When AlY3N4 (Pm-3m) is calculated with AM05 (remark: doubtful: it includes the strain energy of another functional's geometry), the energy of mixing from YN and AlN in the Fm-3m structure is 291.0 meV/atom.